gaseous CoF2, name: cobalt difluoride | CCSD(T)//ωB97X-D3(BJ) (remark: not checked against measurements) | IP_vert 11.43 eV | adiabatic IE 11.16 eV
gaseous Te(NMe2)2, name: bis(dimethylamido)tellurium | B2GP-PLYP-D3(BJ)//ωB97X-D3(BJ) (remark: not checked against measurements) | IP_vert 7.83 eV | adiabatic IE 7.03 eV | adiabatic electron affinity (EA_a) 0.43 eV | anion vertical electron detachment energy (VEDE) 1.50 eV
gaseous MoCl4(NEtMe), name: tetrachloro(ethylmethylamido)molybdenum | PBE0-D3(BJ)//ωB97X-D3(BJ) (remark: not checked against measurements) | IP_vert 8.28 eV | EA_vert 2.76 eV | adiabatic electron affinity (EA_a) 3.43 eV | anion vertical electron detachment energy (VEDE) 3.61 eV
gaseous Ga(C5Me5)Me2, name: dimethyl(pentamethylcyclopentadienyl)gallium | B2GP-PLYP-D3(BJ)//ωB97X-D3(BJ) (remark: not checked against measurements) | IP_vert 7.31 eV | IP_ad (cation rearranges during geometry optimization) 6.82 eV | AEA with rearrangement upon electron attachment 0.05 eV | anion vertical detachment energy (after anion rearrangement) 1.00 eV
gaseous Hf(SH), name: (sulfanyl)hafnium | r2SCAN-D4//ωB97X-D3(BJ) (remark: not checked against measurements; the neutral has a lower form) | IP_vert 6.65 eV | adiabatic IE 6.57 eV | EA_vert 0.74 eV | AEA with rearrangement upon electron attachment 2.89 eV
gaseous CO2, name: carbon dioxide | PBE0-D3(BJ)//ωB97X-D3(BJ) | IP_vert 13.74 eV | adiabatic IE 13.64 eV
gaseous RuCl, name: ruthenium monochloride | B2GP-PLYP-D3(BJ)//ωB97X-D3(BJ) (remark: not checked against measurements; includes a large, rough spin-orbit shift) | IP_vert 8.29 eV | adiabatic IE 8.18 eV | adiabatic electron affinity (EA_a) 1.40 eV
gaseous MoO2, name: molybdenum dioxide | PBE0-D3(BJ)//ωB97X-D3(BJ) (remark: not checked against measurements) | IP_vert 8.85 eV | EA_vert 1.77 eV | adiabatic electron affinity (EA_a) 2.06 eV | anion vertical electron detachment energy (VEDE) 2.29 eV